formula & space group & system & method & ΔE vs. the undeformed cell [meV atom⁻¹] & average in-plane stress (σ_xx + σ_yy)/2 (tensile > 0) [GPa] \\
\hline
NiCu2Ir & I4/mmm, no. 139 & -1.6% (100) biaxial strain & PET-OMat-S (machine-learned potential) & 3.119 & -2.683 \\